First-principles data

r2SCAN predicts that the (001) surface of Cr2GeC (Pmmn) has a surface energy σ of 0.6 J m⁻².
r2SCAN predicts that Ba6Ti3Te2O18(101) (Imm2) (remark: may be polar) has a surface energy σ of 0.9 J m⁻².